[B2GP-PLYP-D3(BJ)//ωB97X-D3(BJ)] electron-induced dipolar dissociation of gaseous SiCl3(OH) into Cl⁻ and SiCl2(OH)⁺ (remark: not checked against measurements): thermochemical threshold energy at 0 K = 8.69 eV
[ωB97M-V//ωB97X-D3(BJ)] gas-phase dissociative electron attachment e⁻ + SiF2(OSiMe3) → SiF(OSiMe3) + F⁻ (remark: not checked against measurements): thermochemical threshold energy at 0 K = 1.04 eV
[r2SCAN-D4//ωB97X-D3(BJ)] gas-phase dissociative electron attachment e⁻ + InCl(NMe2)2 → In(NMe2)2 + Cl⁻ (remark: not checked against measurements): thermochemical threshold energy at 0 K = 0.25 eV
[PBE0-D3(BJ)//ωB97X-D3(BJ)] the gas-phase dissociative ionization e⁻ + Cr(CO)6 → Cr(CO)5⁺ + CO + 2 e⁻ (remark: the double hybrid and the other functionals disagree; a ground state's spin is unsure): thermochemical threshold energy at 0 K = 9.85 eV
[B2GP-PLYP-D3(BJ)//ωB97X-D3(BJ)] the gas-phase dissociative ionization e⁻ + nPrNH2 → nPr⁺ (rearranged) + NH2 + 2 e⁻, parent molecule: propylamine (remark: this method's mean absolute error is over its lab check's limit): thermochemical threshold energy at 0 K = 10.68 eV
[r2SCAN-D4//ωB97X-D3(BJ)] gas-phase dissociative ionization e⁻ + ZnEt2(OMe2) → ZnEt2 + Me2O⁺ + 2 e⁻ (remark: not checked against measurements): thermochemical threshold energy at 0 K = 9.75 eV
[ωB97M-V//ωB97X-D3(BJ)] gas-phase dissociative electron attachment e⁻ + WO2(OH)(OtBu) → WO(OH)(OtBu)⁻ + O (remark: not checked against measurements): thermochemical threshold energy at 0 K = 6.17 eV
[r2SCAN-D4//ωB97X-D3(BJ)] gas-phase dissociative ionization e⁻ + SiMe2(NC4H8) → SiMe2⁺ + NC4H8 + 2 e⁻, ligand: pyrrolidino (remark: not checked against measurements): thermochemical threshold energy at 0 K = 10.42 eV